* PtTe [R-3m], neutral Pt-on-Te antisite, 28-atom cell, Pt-rich: r2SCAN+rVV10 (remark: doubtful: it includes the strain energy of another functional's geometry) formation energy 1.63 eV
* Ta-Ag-Cu compound Ta2AgCu3 [P3m1, No. 156], neutral silver antisite on the tantalum site (next to 6 Cu and 6 Ta), 24-atom supercell, referenced to the pure elements: PBEsol formation energy 0.52 eV
* Cd3Hg2Se2Te3 [Cm, No. 8], neutral selenium monovacancy (next to 1 Cd and 3 Hg), 30-atom supercell, referenced to the pure elements: PET-OMat-S (machine-learned potential) formation energy 1.11 eV
* TiSnS3Se [P3m1, No. 156], neutral sulfur monovacancy (site 2 of 3), 24-atom supercell, referenced to the pure elements: LDA (remark: doubtful) formation energy 2.89 eV
* TaNb2C3 [P-3m1], neutral Ta-on-Nb antisite, 24-atom cell, from the pure elements: PBE formation energy -0.05 eV
* In3Al2As5 [Cm], neutral As vacancy (site 1 of 5), 30-atom cell, from the pure elements: PBE formation energy 2.67 eV
* GeSi11 [Cm, No. 8], neutral silicon monovacancy (site 11 of 11), 36-atom simulation cell, Ge-rich chemical potentials: LAK (remark: doubtful: it includes the strain energy of another functional's geometry) formation energy 4.12 eV
* GeP3 [R-3m, No. 166], neutral germanium monovacancy, 32-atom simulation cell, Ge-rich chemical potentials: r2SCAN (remark: doubtful: it includes the strain energy of another functional's geometry) formation energy 0.81 eV
* aluminum indium gallium phosphide (Al2In2GaP5) [Pm, No. 6], neutral indium monovacancy (site 4 of 4), 40-atom supercell, referenced to the pure elements: SevenNet-0+D3(BJ) (machine-learned potential) formation energy 2.78 eV
* ordered Ge2.5Si0.5N4 [I-4, No. 82], neutral germanium monovacancy (site 1 of 2), 28-atom supercell, referenced to the pure elements: PBE formation energy 7.58 eV
* GeSe [Pnma], neutral Ge vacancy, under +2% of biaxial strain in the (100) plane, 32-atom cell, Se-rich: PBE (remark: doubtful: it includes the strain energy of another functional's geometry) formation energy 1.15 eV
* Al2Ga4P3As3 [P1, No. 1], neutral gallium antisite on the aluminum site (next to 1 As and 3 P), 36-atom supercell, referenced to the pure elements: PET-MAD-S 1.6+D3(BJ) (machine-learned potential) formation energy 0.38 eV
* thallium bismuth sulfide (TlBiS2) [R-3m, No. 166], neutral sulfur antisite on the bismuth site, 28-atom supercell, referenced to the pure elements: r2SCAN (remark: doubtful: it includes the strain energy of another functional's geometry) formation energy 3.36 eV
* ordered Ba0.75Sr0.25Si2 [R32, No. 155], neutral interstitial hydrogen, 24-atom supercell, referenced to the pure elements: PBEsol formation energy 0.08 eV
* molybdenum tungsten nitride (MoW2N3) [R32, No. 155], neutral molybdenum monovacancy, 24-atom supercell, referenced to the pure elements: PBE (remark: doubtful: it includes the strain energy of another functional's geometry) formation energy -1.91 eV
* tungsten molybdenum silicide (W2MoSi6) [C222, No. 21], neutral tungsten monovacancy, 36-atom supercell, referenced to the pure elements: SevenNet-l3i5+D3(BJ) (machine-learned potential) formation energy 2.65 eV
* Ni-Cu-Zn compound NiCuZn2 [Pmmm, No. 47], neutral nickel monovacancy, 32-atom supercell, referenced to the pure elements: SevenNet-l3i5 (machine-learned potential) formation energy 0.76 eV
* AlBAs2 [I2_12_12_1, No. 24], neutral boron antisite on the arsenic site (site 1 of 3), 32-atom supercell, referenced to the pure elements: SevenNet-l3i5 (machine-learned potential) formation energy 1.31 eV
* ZrTiSi2 [Pmn21], neutral Ti vacancy, 32-atom cell, from the pure elements: PBE formation energy 3.15 eV
* yttrium scandium aluminum nitride (Y2ScAlN4) [P2/m, No. 10], neutral aluminum antisite on the yttrium site (site 1 of 2), 32-atom supercell, referenced to the pure elements: LAK (remark: doubtful: it includes the strain energy of another functional's geometry) formation energy 1.64 eV
* zinc blende Si0.5Ge0.5, neutral interstitial hydrogen, 54-atom simulation cell, Ge-rich chemical potentials: PBE formation energy 1.49 eV
* BiScSTe2 [R3m, No. 160], neutral sulfur monovacancy (6-fold site), 30-atom supercell, referenced to the pure elements: PBE+D3(BJ) formation energy 4.14 eV
* barium strontium hafnium oxide (BaSrHf2O6) [Cmmm, No. 65], neutral oxygen monovacancy (site 2 of 2), 30-atom supercell, referenced to the pure elements: PBE formation energy 6.55 eV
* CaFCl, neutral fluorine monovacancy (site 1 of 3) in a sheet, 36-atom supercell, referenced to the pure elements: SevenNet-l3i5 (machine-learned potential) formation energy 4.46 eV
* SnGe4SiN8 [C2/m, No. 12], neutral nitrogen monovacancy (next to 3 Ge and 1 Si), 28-atom supercell, referenced to the pure elements: r2SCAN formation energy 3.03 eV
* lithium platinum antimonide (Li2PtSb) [F-43m, No. 216], neutral platinum monovacancy, 32-atom supercell, referenced to the pure elements: optB88-vdW (remark: doubtful: it includes the strain energy of another functional's geometry) formation energy 1.21 eV
* Si4GeC3 [P-43m], neutral Si-on-Ge antisite, 32-atom cell, from the pure elements: PET-MAD-S 1.6 (machine-learned potential) formation energy -0.22 eV
* calcium gold nitride (Ca2AuN) [P2_1/m, No. 11], neutral calcium monovacancy (15-fold site), 32-atom supercell, referenced to the pure elements: r2SCAN (remark: doubtful: it includes the strain energy of another functional's geometry) formation energy 4.45 eV
* GaB4P5 [Cm, No. 8], neutral phosphorus antisite on the boron site (site 4 of 4), 30-atom supercell, referenced to the pure elements: PBE+D3(BJ) (remark: doubtful: it includes the strain energy of another functional's geometry) formation energy 2.90 eV
* scandium gallium aluminum oxide (ScGaAl2O6) [R3, No. 146], neutral aluminum antisite on the gallium site, 40-atom supercell, referenced to the pure elements: SevenNet-0 (machine-learned potential) formation energy -2.78 eV
* Ta-Fe compound TaFe2 [Fd-3m, No. 227], neutral iron antisite on the tantalum site, 24-atom simulation cell, Fe-rich chemical potentials: PET-OMat-S (machine-learned potential) formation energy 0.09 eV
* Tc-Al compound Tc2Al [I4/mmm, No. 139], neutral technetium monovacancy, 27-atom simulation cell, Al-rich chemical potentials: PBEsol formation energy 2.58 eV